{"compound": "Ba1 Nb2 O7 Tl2", "space_group": "C2/m, no. 12", "method": "r2SCAN+rVV10", "Vzz at the Nb nucleus [×10²¹ V/m²]": -7.31, "η of the EFG at Nb": 0.24, "magnitude of e²qQ/h at the Nb site [MHz]": 56.6, "highest-frequency Nb NQR line [MHz]": 9.38}
{"compound": "Au1 C2 Sb1 Sc4", "space_group": "P-6m2, no. 187", "method": "r2SCAN meta-GGA", "CIELAB lightness L*": 75, "CIE 1976 a* coordinate": -2, "b* (CIELAB color)": -2, "chroma in the CIE L*a*b* colour space": 3}
{"compound": "Br3 Er2 O1", "space_group": "C2/m, no. 12", "method": "r2SCAN+rVV10", "minimum Er–O interatomic distance [Å]": 2.19, "minimum Er–Br interatomic distance [Å]": 2.85}
{"compound": "Gd1 K3 O8 P2", "space_group": "P2_1/m, no. 11", "method": "r2SCAN meta-GGA", "Nv at room temperature [cm⁻³]": 1.3e+21, "energy offset ΔE to the next same-spin valence band [eV]": 0.00, "absolute energy difference between the majority- and minority-spin VBMs [eV]": 0.02}
{"compound": "Mg3ZrPt4", "space_group": "Pmma", "method": "r2SCAN meta-GGA", "Zr 4d PDOS per atom integrated over occupied states": 3.1, "Zr 4d-band center vs. EF (occupied states) [eV]": -3.40, "Pt 5d PDOS per atom integrated over occupied states": 9.2, "Pt 5d-band center vs. EF (occupied states) [eV]": -3.64}
{"compound": "Ba3 In8 Sn3", "space_group": "Immm, no. 71", "method": "r2SCAN meta-GGA", "width of the photon-energy range with hyperbolic dispersion [eV]": 0.00, "mean imaginary dielectric constant ε₂ due to interband transitions at wavelengths of 800 to 2500 nm": 53}
{"compound": "Ga3AsSe3", "space_group": "Cm", "method": "r2SCAN+rVV10", "⟨q_Bader⟩(Ga) [e]": 0.96, "⟨q_Bader⟩(As) [e]": -0.76, "⟨q_Bader⟩(Se) [e]": -0.71}
{"compound": "Ir2 Rh1 Y3", "space_group": "P4/mmm, no. 123", "method": "r2SCAN meta-GGA", "density of states at the Fermi level [per eV per atom]": 0.30}
{"compound": "NiRuZnGe", "space_group": "F-43m", "method": "r2SCAN meta-GGA", "ε1 at 633 nm": -2.0, "imaginary part of the dielectric constant at a wavelength of 633 nm": 20}
{"compound": "Pa1 Pu1 S3", "space_group": "Pnma, no. 62", "method": "r2SCAN meta-GGA", "N_6d(EF) of Pa in states/(eV·Pa atom)": 0.13, "N_5f(EF) of Pa in states/(eV·Pa atom)": 0.79, "N_6d(EF) of Pu in states/(eV·Pu atom)": 0.13, "N_5f(EF) of Pu in states/(eV·Pu atom)": 0.95, "N_3p(EF) of S in states/(eV·S atom)": 0.030}
{"compound": "Ba7 Nb4 O21 Ta2", "space_group": "R-3m, no. 166", "method": "r2SCAN meta-GGA", "net μ_spin (SOC) [μB per formula unit]": 0.57}
{"compound": "Br9 Mn2 Pb1 Rb3", "space_group": "P-3m1, no. 164", "method": "r2SCAN+U+rVV10", "E_hull [meV atom⁻¹]": 45, "D_calc [g/cm3]": 4.29, "ΔHf (incl. SOC) [eV atom⁻¹]": -1.476}
{"compound": "Pb2TiO(AsO4)2", "space_group": "P21/c", "method": "r2SCAN meta-GGA", "⟨q_Bader⟩(Pb) [e]": 1.52, "⟨q_Bader⟩(Ti) [e]": 2.36, "⟨q_Bader⟩(As) [e]": 2.81, "⟨q_Bader⟩(O) [e]": -1.23}
{"compound": "Ag1 Ca2 Cu3 Sn4", "space_group": "P-4m2, no. 115", "method": "r2SCAN meta-GGA", "formation energy [eV atom⁻¹]": -0.30}
{"compound": "monoclinic wolframite ScNbO4", "method": "r2SCAN meta-GGA", "magnitude of e²qQ/h at the Nb site [MHz]": 53.3, "highest-frequency Nb NQR line [MHz]": 8.74}
{"compound": "F2 Fe1 Se2", "space_group": "Cmmm, no. 65", "method": "r2SCAN+rVV10", "plasma energy ħω_p [eV]": 4.32, "square root of the mean-square Fermi velocity [×10⁵ m/s]": 5.47, "interconnect figure of merit ρλ [×10⁻¹⁶ Ω m²]": 19.7, "ħω_p,min [eV]": 1.03, "max. plasma freq. [eV]": 5.26, "electrical resistivity times electron mean free path (ρ·λ) for transport along the best axis [×10⁻¹⁶ Ω m²]": 14.3}